Simulation summary

| Crystal | Space group | Theory | Result |
|---|---|---|---|
| YNi2Al3 | P6/mmm | DFT-r2SCAN | Y 4d PDOS per atom integrated over occupied states 2.1; occupied Y 4d band center relative to the Fermi level -2.56 eV; Ni 3d PDOS per atom integrated over occupied states 8.9; occupied Ni 3d band center relative to the Fermi level -2.24 eV; Al 3p PDOS per atom integrated over occupied states 2.4; occupied Al 3p band center relative to the Fermi level -3.49 eV |
| scandium trialuminide | #194 | DFT-r2SCAN | Fermi-level density of states 0.24 per eV per atom |
| alpha-nitrogen (N) | - | r2SCAN+rVV10 | ΔE_f -0.05 eV atom⁻¹ |
| CsO8Pt4 | #166 | DFT-r2SCAN | worst-axis ρ_0λ 406 ×10⁻¹⁶ Ω m²; spin polarization of the current 100 % |
| Cr5Se8Zn | #216 | DFT-r2SCAN | average QTAIM charge of Zn 0.84 e; average QTAIM charge of Cr 1.23 e; average QTAIM charge of Se -0.87 e |
| Ir4NbZn3 | #123 | DFT-r2SCAN | shear modulus μ 97.3 GPa; Young modulus 258 GPa; transverse contraction ratio 0.33; theoretical density 15.5 g/cm^3; inverse volume compressibility 246 GPa; universal elastic anisotropy (A_U) 0.64 |
| Ni2ZnZr2 | #71 | DFT-r2SCAN | Im ε_inter at ħω = 3 eV 15; Im ε_inter at ħω = 5 eV 6.6 |
| Li2Mg[B6O7(OH)6]2·2H2O | #2 | r2SCAN+rVV10 | effective hole mass along a direction 10 degrees from the crystallographic b axis 16 mₑ; hole effective mass at 22° from [101] 36 mₑ; hole effective mass at 14° from [10−1] 48 mₑ |
| AgMgZn2 | #119 | DFT-r2SCAN | partial DOS of Ag 4d states at E_F per eV and Ag atom 0.026; partial DOS of Zn 3d states at E_F per eV and Zn atom 0.004 |
| Ba2Fe2O13Ti4 | #12 | r2SCAN+U | max. atomic-sphere spin moment m_s 3.89 Bohr magnetons |
| AcFeO6Pb2 | #146 | r2SCAN+U | effective mass of conduction electrons within the a–b plane 0.94 mₑ; electron effective mass along c 1.1 mₑ |
| Cr4VW3 | #123 | DFT-r2SCAN | shortest V–Cr distance 2.57 angstrom; shortest W–Cr distance 2.60 angstrom |